Computed values

PET-OMat-S (machine-learned potential) predicts that PtCoNiSi6 in I4mm has a ΔEf of -0.42 eV per atom. r²SCAN+rVV10 predicts that Hf3GeO8 in Pmmm (remark: doubtful: it includes the strain energy of another functional's geometry) has a ΔEf of -3.37 eV per atom.